First-principles data

formula	space group	theory	electron-phonon resistivity at 300 K [μΩ cm]
LaMg2Sb2	P-3m1	r2SCAN	63.2